Simulation summary

1. Sc6WO12 (R-3), Mg on Sc's site: derived from HSE06, and from the study of a defect (r2SCAN, against HSE06's band edges) distance of the dopant's acceptor level from the nearer band edge 0.97 eV
2. MgInGaS4 (P4122): r2SCAN+rVV10 net magnetic moment 0.00 μB per atom
3. Sc2PN (P63/mmc): r²SCAN net magnetic moment 0.00 μB per atom
4. RhIr2S4 (C2/m): r²SCAN density 9.08 g/cm³, energy above competing phases 19 meV/atom, cohesive energy 4.99 eV/atom, states at Fermi level 0.20 per eV per atom
5. IrPd2Sb2Te (Pnma): r²SCAN net magnetic moment 0.00 μB per atom
6. ZrPt8Si4 (I4/mmm): r²SCAN net magnetic moment 0.00 μB per atom
7. Mg5Cd3Hf4O16 (Pm): r2SCAN+rVV10 net magnetic moment 0.00 μB per atom
8. Ca5Sn2As6 (Pbam): r²SCAN density 4.40 g/cm³, energy above competing phases -13 meV/atom, cohesive energy 3.66 eV/atom